ScLa (P4/mmm, no. 123); GGA-PBEsol; ρ_calc: 5.302 g/cc; mean NN distance: 3.375 Å; avg. distance from La to its 12 NNs: 3.454 Å; avg. distance from Sc to its 12 NNs: 3.454 Å
B1 AlN, C substituting for N (C_N), 1 in 16; GGA-PBEsol; a-axis length: 4.063 Å; mean distance between the dopant and its 6 nearest neighbours: 2.030 Å; ΔV_atom/V_atom: 1.062 %
NiAs-type BiNi; LAK; electronic DOS in a window of about ±0.4 eV centered on the Fermi energy: 0.573 states/eV per atom
ordered GaTe₀.₅Se₀.₅ (R3m, no. 160), sheet, 2 layers; r2SCAN+D4 (remark: doubtful); electron affinity: 3.70 eV
Al2SeS (P63mc), sheet, 2 layers; HSE06@PBE (remark: doubtful); ionization potential: 6.35 eV
rhombohedral Al₄C₃ (R3̄m, no. 166), (112̄0) slab, 8.3 Å film; GGA-PBE; electron affinity: 3.70 eV
GaCo₃ (P6₃/mmc, no. 194), (0001) slab, 6.1 Å film; WC; total magnetic moment per atom: 1.11 μ_B/atom
sinoite (Si₂N₂O), (0 1 0) slab, 5.5 Å film; MACE-MPA-0+D3(BJ) (machine-learned potential); surface formation energy: 2.20 J m-2